DFT results

DFT-r2SCAN predicts that CuAlSi2P4 (Pc) has a net spin moment of 0.00 μ_B/atom.

DFT-r2SCAN predicts that H in an interstitial position (H(i)) in GaAl2N3 (Cmc2_1) has a H binding energy (one added atom) of -2.88 eV, a change in cell volume induced by one extra hydrogen atom of 8.4 Å3 and a Δμ_tot of the cell upon incorporation of a single H atom of 1 μB.

DFT-r2SCAN gives Zr3Pt (P4_2/nbc) (non-spin-polarized) a density of 9.21 g/cm3, a cohesive energy (E_coh) of 6.32 eV per atom and a total DOS at the Fermi energy of 0.928 per eV per atom.

DFT-r2SCAN predicts that a (21-30)-oriented Zr3Nb2Ga3C surface (P6_3/mcm) has a surface energy per unit area of 2.06 J m-2.

DFT-r2SCAN gives CuAl3PN5 (P-42_1m) a B_0 of 218 GPa.

RPBE gives Pt7Te13 (P3) (remark: on (0001)) a DFT-RPBE potential of zero charge (pzc) of -0.41 V and a double-layer capacitance (RPBE) of 13.7 μF/cm².

DFT-HSE06 predicts that RbNb3Mo2O14 (R-3m) has an E_form of -2.42 eV per atom.

HSEsol gives Pb3Pt2Sn3O16 (P2) a calculated E_gap of 1.49 eV.

r2SCAN+rVV10 gives Cs3ScTe3 (C2/m) a density of 4.03 g/cm3, a ΔE vs. competing phases of -9 meV per atom and a cohesive energy (E_coh) of 3.41 eV per atom.

r2SCAN+rVV10 gives TlPa3O8 (P-3m1) an E_form of -3.45 eV per atom.

r2SCAN+rVV10 gives ordered MgSe0.5S0.5 (P-6m2) a net spin moment of 0.00 μ_B/atom.

r2SCAN+rVV10 gives the (11-28) surface of Ba2AgAsSe (P63/mmc) a surface energy per unit area of 0.74 J m-2.

DFT-r2SCAN gives Ni2Si (P-3m1) a modulus of rigidity (G) of 64 GPa and a Young's modulus E of 173 GPa. Experiment gives Ni2Si (Pnma) a Young's modulus of 160.88 GPa.

DFT-r2SCAN gives ZnBe4Te5 (R3m) a B_0 of 57 GPa.

r2SCAN+rVV10 gives Ba3BiO5 (P-1) a volume per atom of 19.1 Å³/atom.

r2SCAN+rVV10 gives ordered ZnIn0.5Al1.5Se4 (P1) a volume per atom of 24.6 Å³/atom.